one-shot HSE06 on r2SCAN+rVV10 orbitals and geometries run on freestanding ZrO2 membrane with (100) faces and 6 cation layers, derived from the polar oIII polymorph (Pca2_1), P ∥ c, bare 1×2 slab cell, 1 Be-for-Zr substitution(s) and 1 O vacancy per 51 Å², dopants mid-film (remark: not checked against measurements; the doped film is only metastable; includes a rearrangement of a face) finished: doping energy per Be atom, wurtzite BeO source and m-ZrO2 sink = 2.110 eV per Be